Crystal	Space group	System	Method	Remark	Result
SbBN$_2$	P$\bar{4}$m2	on the lattice of AlBN2	optB88-vdW	-	density of states within about 0.2 eV of the Fermi level 0.386 states/eV per atom; mean Fermi velocity 3.843 10⁵ m/s
TiTa$_5$Pt$_2$	P$\bar{4}$m2	-	r2SCAN	-	density of states within about 0.2 eV of the Fermi level 0.708 states/eV per atom
CaNi$_2$Ga	P6$_3$/mmc	-	WC	-	density of states within about 0.2 eV of the Fermi level 0.601 states/eV per atom
V$_4$MoAl	P4/mmm	at 6 GPa	r2SCAN	-	density of states within about 0.2 eV of the Fermi level 0.751 states/eV per atom
K3BiSe4	Cmmm	-	PBEsol	doubtful	density of states within about 0.2 eV of the Fermi level 0.388 states/eV per atom
La$_2$IrRh	Fm$\bar{3}$m	-	PBEsol	-	density of states within about 0.2 eV of the Fermi level 0.528 states/eV per atom; shear modulus (Hill average) 14.50 GPa; Young's modulus (Hill average) 41.61 GPa; elastic constant C11 123.8 GPa; elastic constant C12 97.59 GPa; elastic constant C44 15.50 GPa
HfTiMnNi	P4mm	on the lattice of HfTiMnRh	HSE06	-	density of states within about 0.2 eV of the Fermi level 0.527 states/eV per atom; mean Fermi velocity 4.023 10⁵ m/s
AgPt$_2$Si	C2/m	on the lattice of RhPt2Si	LDA	-	density of states within about 0.2 eV of the Fermi level 0.276 states/eV per atom